Simulation summary

MgAlPO5 (P21/c), +1.12% shear strain between [010] and [001] / DFT-HSE06 / theoretical band gap: 6.97 eV
InSbTe3, free-standing 2D crystal / DFT-HSE06 / work function: 5.23 eV
GeSn3O4, sheet / SevenNet-l3i5 (machine-learned potential) / formation energy: -1.22 eV per atom
ordered SrZr0.5Ti0.5O3 (P4/mmm) / DFT-PBEsol / density: 5.245 g/cm³ / mean distance to the nearest neighbour: 2.131 Å / lattice constant a: 4.031 Å / lattice constant c: 7.994 Å / mean distance from the Sr site to its 12 nearest neighbours: 2.843 Å
Pb2ZrTiO6 (Fm-3m), on the lattice of Ba2ZrTiO6 / DFT-PBEsol / mean distance to the nearest neighbour: 2.173 Å / mean distance from the Pb site to its 12 nearest neighbours: 2.883 Å
InGaSeTe (R3m) / B3LYP (remark: doubtful: the step to a band edge, which was taken from another method's bands, may not hold here) / theoretical smallest direct gap: 0.472 eV
ordered Hg0.5Zn0.5Se (P3m1) / PBEsol+D3(BJ) (remark: doubtful: it includes the strain energy of another functional's geometry) / formation energy: -0.31 eV per atom
LaIn3Si2 (P6/mmm) / DFT-r2SCAN / density of states within about 0.2 eV of the Fermi level: 0.538 states/eV per atom
ordered Hg0.5Zn0.5S (P3m1), +3% biaxial strain in the (11-20) plane / DFT-r2SCAN / energy relative to the unstrained cell: 13.81 meV/atom / mean in-plane stress, positive in tension: 3.236 GPa
FePd (Pm-3m) / PET-OMat-S (machine-learned potential) (remark: not the ground state) / volume: 14.1 Å³ per atom
BaCaHf2O6 (I4mm) / DFT-PBE / volume: 14.4 Å³ per atom
zirconium(IV) iodide (P2/c) / r²SCAN+D3(BJ) / hole mass (harmonic mean over directions): 0.727 m_e